DFT results

Rh2AgSc3Ge3 in Amm2, #38 / r2SCAN (remark: doubtful: the cell and its end members may not have kept one structure) / ΔE_mix vs. P-62m ScRhGe and P-62m ScAgGe: 30.70 meV/atom